Simulation summary

## Ag1 In1 Li2 (space group No. 216), (110) surface orientation, in-plane transport direction orthogonal to [1-10], no grain boundaries, purely diffuse surface scattering
r2SCAN + a Boltzmann size-effect model results
remark: not checked against measurements; its bulk resistivity comes from a calculation that missed its lab check
ρ_film (5 nm, 295 K): 15.9 μΩ·cm
ρ_film (10 nm, 295 K): 12.2 μΩ·cm
ρ_film (20 nm, 295 K): 10.1 μΩ·cm

## pseudomorphic iridium on platinum (100)
rev-vdW-DF2 results
remark: the same calculation in r2SCAN+rVV10 missed its lab check on wetting
film growth energy per atom for ML 1 with unstrained bulk metal as the reference (negative sign = wetting): 0.70 eV
energy per atom to add ML 2, referenced to strain-free bulk metal: -0.14 eV
energy per atom to add ML 3, referenced to strain-free bulk metal: 0.04 eV
γ(1 ML/substrate) − γ(bare substrate), with μ_metal = E_bulk: 1.44 J/m²
binding energy per atom of the first monolayer relative to free atoms (positive = bound): 7.01 eV
burial energy per atom of the first monolayer, below the substrate's top layer: -0.58 eV

## reaction SiCl₃(SH)(g) + e⁻ → SiCl₃⁺(g) + SH⁻(g) + e⁻
PBE0-D3(BJ)//ωB97X-D3(BJ) results
remark: not checked against measurements
thermodynamic threshold energy at 0 K: 9.47 eV

## bare anatase TiO2(101), etch step CHF3(g) → CHF2 (on 1 O and 1 Ti) + F (on 1 Ti) (CHF3 breaking its C-F bond), 1.16 nm² cell
r2SCAN+rVV10 results
r(F-C) at the TS, bond broken: 2.11 Å
lower bound on the imaginary frequency of the first-order saddle point: 321 cm-1

## hydroxylated α-cristobalite SiO₂(101) (single silanols, 4.9 OH/nm²), Cl atom (in Cl4Ta; bonded to Ta; accepting an H bond from O; one of 3 alike) of the adsorbed product of the step O-H* + TaCl5 → O-TaCl4* + HCl, adsorbed at an areal density of 0.61/nm²
r2SCAN ΔSCF on r2SCAN+rVV10 geometries results
remark: its lab check passed, but had no case like this; the product may have lower forms
Cl 2p3/2 BE (vs. E_vac of the adsorbate-free surface, one-point calibration to experiment): 204.76 eV

## amorphous HfO₂ network, one Kr atom, static geometry at the minimum-energy site of one simulation cell, centre 0.35 Å from the closest atom of the guest-free glass, closest contact Kr···O = 2.79 Å
r2SCAN+rVV10 results
remark: a learned potential made the glass; bonds of the glass change
highest harmonic frequency of the guest (host atoms fixed): 180 cm-1
2nd highest harmonic vibrational wavenumber of the guest in the rigid glass: 120 cm-1
harmonic vibrational frequency of the guest's 3rd highest mode with the glass atoms frozen: 90 cm-1

## F⁻ + SeF₄⁺ ion-pair channel of gas-phase SeF₅ under electron impact
PBE0-D3(BJ)//ωB97X-D3(BJ) results
remark: not checked against measurements
thermodynamic threshold energy at 0 K: 10.33 eV

## Au2 La1 Si2 (space group No. 139), crystal structure from r2SCAN
PBEsol + Boltzmann transport with a constant relaxation time results
remark: the same calculation in r2SCAN missed its lab check on Hall coefficients for a constant mean free path
ordinary RH at 295 K (H ∥ a, low-field limit, negative if electron-like): 2.84 ×10⁻¹⁰ m³/C
295 K low-field ordinary Hall coefficient (B along c, electrons negative, holes positive): 0.839 ×10⁻¹⁰ m³/C
orientationally averaged weak-field ordinary Hall coefficient at 295 K: 2.17 ×10⁻¹⁰ m³/C

## hydrolysis of the Ge–O bond in the GeO₂ cluster model Ge(OH)F₂-OGe(OH)₃ by H2O in aqueous solution, +3 explicit H2O, pure H2O, associative
ωB97M-V/SMD//B3LYP-D4 results
remark: this method missed its lab check
gas-phase electronic component of the free-energy barrier at 25 °C: 41.1 kJ mol⁻¹
ΔΔG‡_solv (continuum model, 25 °C): -16.8 kJ mol⁻¹
zero-point vibrational energy (ZPVE) contribution to the Gibbs energy of activation at 25 °C: -2.8 kJ mol⁻¹
thermal enthalpy part of the Gibbs energy barrier at 25 °C: -0.1 kJ mol⁻¹
ΔG‡ − ΔH‡ at 25 °C (entropic term, −TΔS‡): 0.7 kJ mol⁻¹

## a-Ga-Zn-O (cation ratio Ga:Zn = 1:2), O atom (neighbours Ga at 1.87 Å (which has 4 O), Zn at 1.97 Å (4 O), Zn at 2.00 Å (4 O), Zn at 2.17 Å (4 O)), pristine structure from quench run 1
HSE06 ΔSCF on r2SCAN geometries results
remark: not checked against measurements; a learned potential made the glass
O 1s XPS binding energy shift vs. the mean over O atoms in the defect-free film: 0.57 eV

## Al1 Zr3 (space group No. 221), crystal structure from r2SCAN
r2SCAN+SOC + Boltzmann transport with a constant mean free path results
remark: the same calculation in r2SCAN missed its lab check; the mean Hall coefficient's sign depends on the scattering that is assumed
low-field Hall coefficient R0 at T = 295 K: 3.48 ×10⁻¹⁰ m³/C

## gas-phase reaction Si(CH3)3(OCH3) + Si(NH2)(OSiH3)3 → Si(CH3)3(NH2) + Si(OCH3)(OSiH3)3, second reactant: a molecular model of an amino group on oxide; surface modeled: silicon oxynitride
PBE0-D3(BJ)//ωB97X-D3(BJ) results
remark: not checked against measurements
ΔHr(T = 298 K): 3.0 kJ mol⁻¹

## Ca-substituted polar orthorhombic Hf₀.₅Zr₀.₅O₂ with Ca on 3.12% of cation sites and 1.56% of the O sites vacant to compensate it, epitaxial constraint: polar phase (001), biaxial strain +2%, orientation of lowest energy for this phase, 1 SQS, Zr₁₆Hf₁₅CaO₆₃
HSE06 on r2SCAN+rVV10 geometries results
remark: not checked against measurements
film energy relative to the polar orthorhombic phase (Pca2_1) film: -14.1 meV per formula unit

## Ru(0001) (clean surface), reaction SiH2(NEt2)2 → C8H21N2Si* + H* (by C-H scission; SiH2(NEt2)2 = bis(diethylamino)silane) at a full inhibitor layer of (dimethylamino)trimethylsilane (bound by SiMe3(NMe2) → SiC5H14N* + ½ H2; 1.9 per nm²), supercell area 1.57 nm², p_gas = 10 Pa
transition-state theory on rev-vdW-DF2//r2SCAN+rVV10 results
remark: not checked against measurements; an unconfirmed saddle; assumes that the H is carried off; the inhibitors move aside, over an unknown barrier; with estimated vibrations
log10(r_net / s⁻¹) per site at 150 °C, competing reactions neglected: -7.5
log10(r_net / s⁻¹) per site at 250 °C, competing reactions neglected: -6.7
log10(r_net / s⁻¹) per site at 350 °C, competing reactions neglected: -6.2

## bixbyite In2O3 (space group Ia-3), interstitial F next to interstitial F, charge -1, spin 1/2, about C1 symmetry, nucleus: O with 3 In at 2.13 to 2.26 Å and 1 F at 2.31 Å, with the most spin
PBEsol on HSE06 geometries results
isotropic ¹⁷O HFCC: -28.7 MHz
axial component of the ¹⁷O hyperfine tensor, (A∥ − A_iso)/2: -101 MHz
oxygen-17 quadrupole coupling constant (QCC): -9.12 MHz
Voronoi spin population of the atom: 0.681 electrons

## single Si vacancy at the Si-terminated HfSi(110) surface (FeB type), surface atoms repositioned to the most stable arrangement identified in the cell of the ideal termination
PBEsol results
remark: not checked against measurements
effective formation energy at 300 °C relative to the stoichiometric bulk crystal: 0.47 eV

## amorphous InGaZnO4 with 6.9 OH per nm², reaction O-AlCl2* + H2O → O-AlCl(OH)* + HCl (co-reactant's ligand exchange; following O-H* + AlCl3 → O-AlCl2* + HCl; the grafted Al is bonded to one O and one OH of the surface), 1.16 nm² cell
transition-state theory on ωB97M-V//r2SCAN+rVV10 results
remark: r2SCAN+rVV10 missed its lab check on barriers; a higher saddle may lie on the way; one patch of a glass that a learned potential made; the barrier may be largely the molecule's release from another site; the products lie above the transition state
log10 r (r in s⁻¹ per free site), from the gas phase at 1 Torr and 200 °C: 1.2
log10 r (r in s⁻¹ per free site), from the gas phase at 1 Torr and 300 °C: 1.3
log10 r (r in s⁻¹ per free site), from the gas phase at 1 Torr and 400 °C: 1.4
common logarithm of the rate constant in s⁻¹ for the adsorbed reactant to cross the barrier at 100 °C: 0.4
common logarithm of the rate constant in s⁻¹ for the adsorbed reactant to cross the barrier at 200 °C: 2.9
common logarithm of the rate constant in s⁻¹ for the adsorbed reactant to cross the barrier at 300 °C: 4.6

## cyclo[CCHCHCHCH](ads) → cyclo[CCCHCHCH](ads) + H(ads) over Si-terminated NbSi₂ (10-12)
optB88-vdW//rev-vdW-DF2 results
remark: not checked against measurements; the surface itself rearranges
ΔE of reaction with adsorbates at infinite separation: -0.38 eV

## gas-phase dissociative electron attachment e⁻ + PGMEA → CH3OCH2CHCH3 + OAc⁻, parent molecule: 1-methoxy-2-propyl acetate
B2GP-PLYP-D3(BJ)//ωB97X-D3(BJ) results
remark: not checked against measurements
thermodynamic threshold energy at 0 K: 0.57 eV

## the gas-phase dissociative electron attachment e⁻ + Hf(iPr)Cl3 → Hf(iPr)Cl2⁻ + Cl
ωB97M-V//ωB97X-D3(BJ) results
remark: not checked against measurements
thermodynamic threshold energy at 0 K: 4.46 eV

## the gas-phase dissociative ionization e⁻ + La(OMe)2 → La(OMe) + OCH3⁺ (rearranged) + 2 e⁻
CCSD(T)//ωB97X-D3(BJ) results
remark: not checked against measurements
thermodynamic threshold energy at 0 K: 11.70 eV

## silicon, substitutional Re dopant, N↑ − N↓ equivalent to 2 μB at q = +1 and 1 μB at q = 0
HISS results
remark: this method missed its lab check
(+/0) level relative to the valence band maximum: 0.24 eV
(+/0) level's depth below the conduction band minimum: 1.18 eV
measured: Si (Fd-3m): defect level below the conduction band 0.35 eV (single crystal, for Re, donor, DLTS)

## indium phosphide (space group No. 216), Bi_P at the ISF on the (111) plane, charge state 0
r2SCAN (VASP) results
Q_Bader(Bi), site nearest the fault plane: -0.5 e
minimum Bi–In separation for the site nearest the fault plane: 2.810 Å
off-center displacement of Bi at the site closest to the fault plane: 0.02 Å
Bader charge of Bi far from the fault: -0.5 e
shortest Bi–In bond length far from the fault: 2.807 Å
off-center displacement of Bi far from the fault: 0.00 Å

## bare TiC(100) against amorphous HfO₂ terminated by 6.7 OH per nm², initial uptake of MoO2Cl2 after the inhibitor butanethiol (100 Pa; a full layer wherever it stays), precursor pressure at the surface 10 Pa
transition-state theory on optB88-vdW//r2SCAN+rVV10 (no better than guessing on published processes) results
remark: r2SCAN+rVV10 missed its lab check on sticking probabilities; first steps on ideal surfaces, not a film's selectivity; one patch of a glass that a learned potential made; the limits are for a further step that takes 1 s or no time; this approach missed its lab check on selectivity
lower bound on log10 of the TiC(100):HfO₂ uptake-rate ratio at 250 °C: 0.0
upper end of the estimated range of log10 of the TiC(100)-to-HfO₂ uptake rate ratio at 250 °C: 3.2

## amorphous In-Ga-Zn oxide (In:Ga:Zn = 1:1:4), Ga atom (bonded to 4 O; 3.26 Å from the defect) at interstitial H (charge -1; as H on metal; nearest metals In at 1.8 Å, Ga at 2.4 Å, Zn at 2.6 Å, Zn at 2.7 Å and Ga at 3.3 Å)
r²SCAN results
remark: not checked against measurements; a learned potential made the glass; usually not the lowest form at this charge; without the cell's charged background, about 0.2 eV higher per unit of positive charge; with the core hole its sign may differ
initial-state Ga 1s core-level binding energy shift relative to the Ga average in the defect-free film: -0.27 eV
Ga 1s binding energy shift without final-state effects, relative to the same atom in the absence of the defect: 0.00 eV

## the aqueous cleavage of the Si-H bond of Si(GeH3)2F-H (a cluster model of SiGe) by water, 3 further explicit waters, in pure water, associative path
PBE0-D3(BJ)/SMD//B3LYP-D4 results
remark: this method missed its lab check
G_rel of the reactant complex (RC) at 25 °C, with the infinitely separated reactants set to zero: 19.5 kJ mol⁻¹
ΔG of the adduct intermediate with respect to the separate reactants at 25 °C: 65.5 kJ mol⁻¹
Gibbs free energy ΔG at 25 °C of the second transition state, in which the Si–H bond breaks and hydrogen is transferred, referenced to infinitely separated reactants: 68.0 kJ mol⁻¹
product-complex free energy at 25 °C, referenced to the free reactants: -59.6 kJ mol⁻¹

## amorphous indium gallium zinc oxide with an atomic ratio of In:Ga:Zn = 5:1:3, 18 O atoms (those within 4 Å of the defect) at an O vacancy holding two H (charge 0; as two H on metals; the missing O was bonded to 3 In and 1 Zn; nearest metals In at 1.9 Å, In at 2.5 Å, In at 2.5 Å, Zn at 2.6 Å and In at 3.6 Å)
r²SCAN results
remark: not checked against measurements; a learned potential made the glass
initial-state ⟨EB(defect) − EB(no defect)⟩ for the O 1s level of the same atoms: -0.06 eV

## O vacancy with added F near the interface of SiO2 on the polar faces of GaN, 0.7 Å into amorphous SiO₂ from interface 1 (Ga face, (0001), of GaN)
HSE06 results
remark: one site in one model
net spin moment, q = +1: 0.00 μB
minimum bond length at the F atom (F–Si bond), charge state +1: 1.684 Å
intrinsic atomic orbital charge, F atom, q = +1: -0.47 e

## iPrOH adsorbed on AlN(0001), with NH2 on three in four of the top Al atoms and NH3 on the rest, not dissociated, surface concentration 1.00E14 cm-2
r2SCAN+rVV10 results
remark: the slab has an unscreened polarization field
energy cost of deforming the surface to its adsorbed geometry: 0.06 eV
distortion energy of the adsorbate, E_dist,ads: 0.02 eV
interaction energy (E_int) of the distorted fragments, adsorbate and surface: -0.60 eV
nonlocal correlation contribution to the adsorption energy (dispersion): -0.22 eV

## gas-phase ion-pair formation e⁻ + AlH2(NMe3) → AlH2⁻ + NMe3⁺ + e⁻
CCSD(T)//ωB97X-D3(BJ) results
remark: not checked against measurements
thermodynamic threshold energy at 0 K: 7.95 eV

## amorphous indium gallium zinc oxide with an atomic ratio of In:Ga:Zn = 3:1:2, In atom (neighbours O at 2.05, 2.06, 2.19, 2.30 and 2.32 Å; nearest metal Zn at 2.94 Å), pristine structure from quench run 1
r2SCAN ΔSCF results
remark: not checked against measurements; a learned potential made the glass
In 3d XPS binding energy shift vs. the mean over In atoms in the defect-free film: 0.29 eV

## the reaction CH2NH* → CH2* + NH* on Si/Ti-terminated C54-TiSi2(131) (axes a < b < c)
r2SCAN+rVV10//rev-vdW-DF2 results
remark: not checked against measurements
ΔE of reaction with adsorbates at infinite separation: -1.16 eV